Calculated properties

layered hexagonal (held flat) Al0.67Sc0.33N with In on 4.17% of the cation sites, stress-free, one quasi-random Al30Sc16In2N48 cell | PBEsol (remark: the same calculation in HSE06 missed its lab check) | computed band gap (counting any defect levels): 1.60 eV